Simulation summary

AgAlSe2 in P-4m2, #115 / HSE06 (remark: doubtful: it includes the strain energy of another functional's geometry) / energy relative to the I-42d ordering 36.11 meV per atom
AlLiO2 in I-42d, #122, I-4 order / PBEsol / energy relative to the I-42d ordering 0.000 meV per atom
AgGaSe2 in Ama2, #40 / HSE06 (remark: doubtful: it includes the strain energy of another functional's geometry) / energy relative to the I-42d ordering 81.44 meV per atom
Ga2SeSi in Cm, #8 / vdW-DF-cx / energy relative to the I-42d ordering 49.75 meV per atom
GeIn2S in Pmn21, #31 / PET-OMat-S (machine-learned potential) / energy relative to the I-42d ordering 33.68 meV per atom
ordered Cd0.5Zn0.5Te in Aem2, #39 / HSE06 / energy relative to the I-42d ordering 2.106 meV per atom
AgAlTe2 in Amm2 / WC (remark: doubtful: it includes the strain energy of another functional's geometry) / energy relative to the I-42d ordering 105.7 meV per atom
ordered AlP0.5As0.5 in P-4m2, #115 / r2SCAN / energy relative to the I-42d ordering 3.689 meV per atom